First-principles data

When trigonal ZnAl₂SnO₆ (P3̄m1) is calculated with MACE-MPA-0+D3(BJ) (machine-learned potential), the lowest q = 0 optical phonon frequency ν_opt (minus sign if imaginary) is 61.80 1/cm.
When monoclinic ordered W₀.₅Mo₀.₅Se₀.₇₅Te₁.₂₅ (Pm) (-1.5% biaxial strain in the (001) plane) is calculated with r2SCAN+D3(BJ), the cell volume per atom is 23.7 Å3/atom.
When trigonal In₆N₅P (P3m1) (-1.6% biaxial strain in the (0001) plane) is calculated with PET-OMAD-S (machine-learned potential), the cell volume per atom is 16.6 Å3/atom.
We ran SCAN on monoclinic PtNi₂GeSi₂ (Pm) and found that its average DOS within approximately ±0.4 eV of the Fermi level is 0.268 states/eV per atom.